First-principles data

Calculations on a neutral lanthanum vacancy (V_La) in Al3Ga4CuLa2 (No. 115) (30-atom supercell, referenced to the pure elements) with DFT-LDA (remark: doubtful: it includes the strain energy of another functional's geometry) yield a formation energy of 3.73 eV.

With DFT (PBEsol), we obtain for Cu4Pt7(010) (No. 2) (9.2 Å thick) a density of states within about 0.2 eV of the Fermi level of 1.030 states/eV per atom.

With DFT (PBEsol), we obtain for the (110) surface of Sc4ZrAg5 (P4/mmm) (7.1 Å film) a surface energy of 1.33 J/m2.

With PBEsol+U, we obtain for VMnInF6(11-20) (No. 149) (5.5 Å thick) (remark: doubtful: the cells may differ in a second way, such as a distortion that only some of them made, so their differences needn't come from the stated change) a calculated band gap of 2.35 eV.

Calculations on a (100) surface slab of RhY2Si2 (film thickness ~13 Å, plane indexed on the ordered lattice, La replacing the outermost Y atoms) with N12 yield a density of states within about 0.2 eV of the Fermi level of 0.664 states/eV per atom.

With DFT (r2SCAN), we obtain for IrLaSbO (No. 129) a lattice constant a of 4.221 Å and a lattice constant c of 9.023 Å.

With MACE-MPA-0 (machine-learned potential), we obtain for a cadmium dopant on a copper site (Cd_Cu) (site 2 of 2) in In2Cu2NiPdZr2 (No. 115) (1-in-8 replacement) a substitution energy of 0.41 eV.

Calculations on Sr2Zn4In3Ge (C222) with AM05 yield a density of states within about 0.4 eV of the Fermi level of 0.362 states/eV per atom.

Calculations on a neutral iridium vacancy (V_Ir) in IrO2 (No. 136) (24 atoms per supercell) with DFT (r2SCAN) yield a density of states within about 0.4 eV of the Fermi level of 0.534 states/eV per atom.

With DFT-LDA, we obtain for a lithium dopant on a palladium site (Li_Pd) in L12 Pd3Ti (No. 221) (1-in-24 replacement) a density of states within about 0.4 eV of the Fermi level of 1.047 states/eV per atom.

Calculations on Cd substituting for Cu (site 5 of 5) in AgCu7 (P2/m) (1 in 28) with r2SCAN+D3(BJ)-ATM yield a density of states within about 0.4 eV of the Fermi level of 0.284 states/eV per atom.

With HISS, we obtain for Sc2MgGe2 (No. 127) a density of states within about 0.4 eV of the Fermi level of 0.222 states/eV per atom.